First-principles data

Ia-3 phase of In2O3 in which lutetium substitutes for 6.25% of the indium atoms (1.9×10²¹ dopants per cm³), dopants: neutral and periodic, site neighbors: 6 O, lattice: undoped r2SCAN, site symmetry: 2, SOC: off
functional: TASK on r2SCAN geometries
remark: not checked against measurements; another form is close in energy, and other methods may prefer it
shift on doping of the lowest level into which the valence band edge splits: -0.093 eV
spectral weight of the lowest level into which the valence band edge splits: 11 %
shift on doping of the second-lowest level into which the valence band edge splits: -0.010 eV
spectral weight of the second-lowest level into which the valence band edge splits: 82 %

cadmium-doped P6₃mc GaN with 2.08% substitution on the gallium sublattice (9.2×10²⁰ dopant atoms/cm³), periodic dopants in the neutral charge state, lattice vectors of the r2SCAN-relaxed undoped host, spin-orbit effects omitted
functional: r2SCAN meta-GGA
remark: not checked against measurements
shift on doping of the lowest level into which the valence band edge splits (minority spin): -0.269 eV
spectral weight of the lowest level into which the valence band edge splits (minority spin): 22 %
shift on doping of the second-lowest level into which the valence band edge splits (minority spin): 0.149 eV
spectral weight of the second-lowest level into which the valence band edge splits (minority spin): 74 %

3C polytype of SiC (F-43m) in which germanium substitutes for 0.926% of the carbon atoms (4.5×10²⁰ dopants per cm³), periodic dopants in the neutral charge state, lattice vectors of the r2SCAN-relaxed undoped host, spin-orbit effects omitted
functional: TASK on r2SCAN geometries
remark: not checked against measurements; the valence band edge is ill-defined
shift on doping of the lowest level into which the valence band edge splits: -0.117 eV
spectral weight of the lowest level into which the valence band edge splits: 65 %
shift on doping of the second-lowest level into which the valence band edge splits: 0.332 eV
spectral weight of the second-lowest level into which the valence band edge splits: 32 %

3C-SiC (F-43m) with Sb on 6.25% of the C sites (3.0×10²¹ cm⁻³), periodic array of neutral dopants, at the undoped r2SCAN lattice, no spin-orbit coupling
functional: LAK on r2SCAN geometries
remark: not checked against measurements
shift on doping of the lowest level into which the valence band edge splits: -0.763 eV
spectral weight of the lowest level into which the valence band edge splits: 41 %
shift on doping of the second-lowest level into which the valence band edge splits: 0.672 eV
spectral weight of the second-lowest level into which the valence band edge splits: 54 %

hexagonal MoSe2 (2H, P63/mmc) with 6.25% As occupancy of the Se site (2.0×10²¹ As atoms/cm³), neutral dopants periodically arranged in the layered bulk, cell fixed to the undoped r2SCAN+rVV10 one, spin-orbit interaction omitted
functional: TASK on r2SCAN+rVV10 geometries
remark: not checked against measurements
shift on doping of the lowest level into which the valence band edge splits: -0.530 eV
spectral weight of the lowest level into which the valence band edge splits: 17 %
shift on doping of the second-lowest level into which the valence band edge splits: 0.292 eV
spectral weight of the second-lowest level into which the valence band edge splits: 80 %

InP (F-43m) with Bi on 1.56% of the P sites (3.1×10²⁰ cm⁻³), periodic array of neutral dopants, at the undoped r2SCAN+rVV10 lattice, no spin-orbit coupling
functional: r2SCAN meta-GGA
remark: not checked against measurements
shift on doping of the lowest level into which the valence band edge splits: -0.302 eV
spectral weight of the lowest level into which the valence band edge splits: 13 %
shift on doping of the second-lowest level into which the valence band edge splits: 0.077 eV
spectral weight of the second-lowest level into which the valence band edge splits: 86 %

Cd-doped GaAs (F-43m, 3.4×10²⁰ cm⁻³, 1.56% of Ga sites substituted), periodic dopants in the neutral charge state, lattice vectors of the r2SCAN-relaxed undoped host, spin-orbit effects omitted
functional: r2SCAN meta-GGA
remark: not checked against measurements
shift on doping of the lowest level into which the valence band edge splits: -0.412 eV
spectral weight of the lowest level into which the valence band edge splits: 7 %
shift on doping of the second-lowest level into which the valence band edge splits: 0.073 eV
spectral weight of the second-lowest level into which the valence band edge splits: 92 %

F-43m 3C-SiC with B impurities filling 6.25% of the C sites (N_B = 3.0×10²¹ cm⁻³), periodic dopants in the neutral charge state, lattice vectors of the r2SCAN-relaxed undoped host, spin-orbit effects omitted
functional: TASK on r2SCAN geometries
remark: not checked against measurements
shift on doping of the lowest level into which the valence band edge splits: -0.659 eV
spectral weight of the lowest level into which the valence band edge splits: 24 %
shift on doping of the second-lowest level into which the valence band edge splits: 0.495 eV
spectral weight of the second-lowest level into which the valence band edge splits: 74 %

InGaZnO4 (R3m) containing 3.1×10²¹ cm⁻³ of Ti_Zn defects (25% of Zn sites), layered Ga/Zn ordering, periodically repeated neutral impurities, r2SCAN lattice of the pure host crystal, spin-orbit coupling not included
functional: TASK on r2SCAN geometries
remark: not checked against measurements; dopant states pin the Fermi level, so the carrier count is an estimate; the valence band edge is ill-defined
shift on doping of the lowest level into which the valence band edge splits (majority spin): -0.977 eV
spectral weight of the lowest level into which the valence band edge splits (majority spin): 11 %
shift on doping of the second-lowest level into which the valence band edge splits (majority spin): -0.451 eV
spectral weight of the second-lowest level into which the valence band edge splits (majority spin): 46 %
shift on doping of the third-lowest level into which the valence band edge splits (majority spin): 5.894 eV
spectral weight of the third-lowest level into which the valence band edge splits (majority spin): 20 %

hexagonal ZnO (P63mc) with La substituting for 6.25% of the Zn atoms (2.6×10²¹ cm⁻³), periodic dopants in the neutral charge state, lattice vectors of the r2SCAN-relaxed undoped host, spin-orbit effects omitted
functional: HSE06 on r2SCAN geometries
remark: not checked against measurements
shift on doping of the lowest level into which the valence band edge splits: -0.601 eV
spectral weight of the lowest level into which the valence band edge splits: 7 %
shift on doping of the second-lowest level into which the valence band edge splits: 0.016 eV
spectral weight of the second-lowest level into which the valence band edge splits: 75 %

2H-MoS2 (P63/mmc) with V on 12.5% of the Mo sites (2.3×10²¹ cm⁻³), bulk layered crystal, periodic array of neutral dopants, at the undoped r2SCAN+rVV10 lattice, no spin-orbit coupling
functional: TASK on r2SCAN+rVV10 geometries
remark: not checked against measurements
shift on doping of the lowest level into which the valence band edge splits: -0.755 eV
spectral weight of the lowest level into which the valence band edge splits: 10 %
shift on doping of the second-lowest level into which the valence band edge splits: 0.272 eV
spectral weight of the second-lowest level into which the valence band edge splits: 90 %

InGaZnO4 (R3m) with Se on 2.78% of the O sites (1.4×10²¹ cm⁻³), crystal with Ga and Zn in separate layers, periodic array of neutral dopants, site beside 1 Ga and 3 Zn, at the undoped r2SCAN lattice, site symmetry m, no spin-orbit coupling
functional: HSE06 on r2SCAN geometries
remark: not checked against measurements; another form is close in energy, and other methods may prefer it; the valence band edge is ill-defined
shift on doping of the lowest level into which the valence band edge splits: -0.210 eV
spectral weight of the lowest level into which the valence band edge splits: 50 %
shift on doping of the second-lowest level into which the valence band edge splits: 0.794 eV
spectral weight of the second-lowest level into which the valence band edge splits: 27 %

3C-SiC (F-43m) with Sn on 1.56% of the C sites (7.6×10²⁰ cm⁻³), periodic array of neutral dopants, at the undoped r2SCAN lattice, no spin-orbit coupling
functional: HSE06 on r2SCAN geometries
remark: not checked against measurements
shift on doping of the lowest level into which the valence band edge splits: -0.138 eV
spectral weight of the lowest level into which the valence band edge splits: 83 %
shift on doping of the second-lowest level into which the valence band edge splits: 1.083 eV
spectral weight of the second-lowest level into which the valence band edge splits: 13 %

1.0×10²¹ cm⁻³ Ge-doped SiC (polytype 4H, P63mc, C-site dopant fraction 2.08%), ordered neutral k-site dopants, 4 Si neighbors, undoped-host lattice (r2SCAN), site sym. 3m, w/o SOC
functional: HSE06 on r2SCAN geometries
remark: not checked against measurements; another form is close in energy, and other methods may prefer it
shift on doping of the lowest level into which the valence band edge splits: -0.306 eV
spectral weight of the lowest level into which the valence band edge splits: 43 %
shift on doping of the second-lowest level into which the valence band edge splits: 0.351 eV
spectral weight of the second-lowest level into which the valence band edge splits: 52 %

1.0×10²¹ cm⁻³ Al-doped SiC (polytype 4H, P63mc, C-site dopant fraction 2.08%), periodic supercell, dopant charge state q = 0, h site next to 4 Si, undoped r2SCAN cell parameters, site point group 3m, SOC not included
functional: LAK on r2SCAN geometries
remark: not checked against measurements; another form is close in energy, and other methods may prefer it; the valence band edge is ill-defined
shift on doping of the lowest level into which the valence band edge splits (majority spin): -0.201 eV
spectral weight of the lowest level into which the valence band edge splits (majority spin): 72 %
shift on doping of the second-lowest level into which the valence band edge splits (majority spin): 0.958 eV
spectral weight of the second-lowest level into which the valence band edge splits (majority spin): 22 %

F-43m 3C-SiC with N impurities filling 6.25% of the Si sites (N_N = 3.0×10²¹ cm⁻³), periodically repeated neutral impurity with 3m point symmetry, at the pure host's r2SCAN lattice constants, SOC not included
functional: TASK on r2SCAN geometries
remark: not checked against measurements; the valence band edge is ill-defined
shift on doping of the lowest level into which the valence band edge splits (minority spin): -1.022 eV
spectral weight of the lowest level into which the valence band edge splits (minority spin): 8 %
shift on doping of the second-lowest level into which the valence band edge splits (minority spin): 0.002 eV
spectral weight of the second-lowest level into which the valence band edge splits (minority spin): 62 %
shift on doping of the third-lowest level into which the valence band edge splits (minority spin): 0.824 eV
spectral weight of the third-lowest level into which the valence band edge splits (minority spin): 22 %

3C-SiC (F-43m) with Te on 6.25% of the C sites (3.0×10²¹ cm⁻³), periodic array of neutral dopants, at the undoped r2SCAN lattice, no spin-orbit coupling
functional: HSE06 on r2SCAN geometries
remark: not checked against measurements
shift on doping of the lowest level into which the valence band edge splits: -0.974 eV
spectral weight of the lowest level into which the valence band edge splits: 20 %
shift on doping of the second-lowest level into which the valence band edge splits: 0.191 eV
spectral weight of the second-lowest level into which the valence band edge splits: 76 %

indium-doped Si3Ge (P-4m2) containing 2.5×10²⁰ cm⁻³ of substitutional In_Si (0.694% of that sublattice), ordered alloy, periodic array of neutral dopants, site beside 2 Si and 2 Ge, at the undoped r2SCAN lattice, site symmetry mm2, no spin-orbit coupling
functional: LAK on r2SCAN geometries
remark: not checked against measurements; another form is close in energy, and other methods may prefer it
shift on doping of the lowest level into which the valence band edge splits: -0.227 eV
spectral weight of the lowest level into which the valence band edge splits: 8 %
shift on doping of the second-lowest level into which the valence band edge splits: -0.181 eV
spectral weight of the second-lowest level into which the valence band edge splits: 14 %
shift on doping of the third-lowest level into which the valence band edge splits: 0.091 eV
spectral weight of the third-lowest level into which the valence band edge splits: 41 %

InGaZnO4 (R3m) containing 1.4×10²¹ cm⁻³ of W_Zn defects (11.1% of Zn sites), non-SOC calculation, crystal with distinct Ga and Zn layers, ordered array of charge-neutral dopants, local symmetry Cs, undoped lattice constants from r2SCAN
functional: LAK on r2SCAN geometries
remark: not checked against measurements
shift on doping of the lowest level into which the valence band edge splits (majority spin): -0.215 eV
spectral weight of the lowest level into which the valence band edge splits (majority spin): 61 %
shift on doping of the second-lowest level into which the valence band edge splits (majority spin): 4.612 eV
spectral weight of the second-lowest level into which the valence band edge splits (majority spin): 12 %

hexagonal WS2 (2H, P63/mmc) with 6.25% P occupancy of the S site (2.3×10²¹ P atoms/cm³), neutral dopants periodically arranged in the layered bulk, cell fixed to the undoped r2SCAN+rVV10 one, spin-orbit interaction omitted
functional: HSE06 on r2SCAN+rVV10 geometries
remark: not checked against measurements
shift on doping of the lowest level into which the valence band edge splits: -0.874 eV
spectral weight of the lowest level into which the valence band edge splits: 13 %
shift on doping of the second-lowest level into which the valence band edge splits: 0.379 eV
spectral weight of the second-lowest level into which the valence band edge splits: 87 %

hexagonal ZnO (P63mc) with Al substituting for 6.25% of the Zn atoms (2.6×10²¹ cm⁻³), periodic dopants in the neutral charge state, lattice vectors of the r2SCAN-relaxed undoped host, spin-orbit effects omitted
functional: r2SCAN meta-GGA
remark: not checked against measurements
shift on doping of the lowest level into which the valence band edge splits: -0.607 eV
spectral weight of the lowest level into which the valence band edge splits: 9 %
shift on doping of the second-lowest level into which the valence band edge splits: -0.042 eV
spectral weight of the second-lowest level into which the valence band edge splits: 75 %

3.0×10²¹ cm⁻³ Al-doped SiC (polytype 4H, P63mc, Si-site dopant fraction 6.25%), periodic supercell, dopant charge state q = 0, h site next to 4 C, undoped r2SCAN cell parameters, site point group 3m, SOC not included
functional: r2SCAN meta-GGA
remark: not checked against measurements; another form is close in energy, and other methods may prefer it
shift on doping of the lowest level into which the valence band edge splits: -0.363 eV
spectral weight of the lowest level into which the valence band edge splits: 21 %
shift on doping of the second-lowest level into which the valence band edge splits: 0.218 eV
spectral weight of the second-lowest level into which the valence band edge splits: 78 %

3C-SiC (F-43m) with B on 3.12% of the C sites (1.5×10²¹ cm⁻³), periodic array of neutral dopants, at the undoped r2SCAN lattice, no spin-orbit coupling
functional: LAK on r2SCAN geometries
remark: not checked against measurements; its carriers are neither clearly free nor bound; the valence band edge is ill-defined
shift on doping of the lowest level into which the valence band edge splits (minority spin): -0.441 eV
spectral weight of the lowest level into which the valence band edge splits (minority spin): 29 %
shift on doping of the second-lowest level into which the valence band edge splits (minority spin): 0.354 eV
spectral weight of the second-lowest level into which the valence band edge splits (minority spin): 70 %

Ta-substituted In2O3 (Ia-3, 3.12% of In atoms replaced, dopant density 9.5×10²⁰ cm⁻³), dopants: neutral and periodic, site neighbors: 6 O, lattice: undoped r2SCAN, site symmetry: 2, SOC: off
functional: TASK on r2SCAN geometries
remark: not checked against measurements; another form is close in energy, and other methods may prefer it
shift on doping of the lowest level into which the valence band edge splits: -0.300 eV
spectral weight of the lowest level into which the valence band edge splits: 9 %
shift on doping of the second-lowest level into which the valence band edge splits: -0.060 eV
spectral weight of the second-lowest level into which the valence band edge splits: 81 %